First-principles data

Ho5Tl2Ga (I4/mcm), (411) facet by r2SCAN -> work function 3.5 eV
PbSn3O5 (P21) by r2SCAN -> formation energy -1.1 eV/atom
Ba3Sn2S7 (P21/c) by r²SCAN+rVV10 -> net magnetic moment 0.0 μB/atom
Nd5Sb3 (P63/mcm) by r2SCAN -> density 7.33 g/cm³, energy above competing phases -16 meV/atom, states at Fermi level 0.76 per eV per atom